Crystal	Space group	System	Functional	Remark	Defect formation energy [eV]
SnSi7	P-43m	neutral Si-on-Sn antisite, 64-atom cell, Sn-rich	revTPSS	doubtful: it includes the strain energy of another functional's geometry	-0.72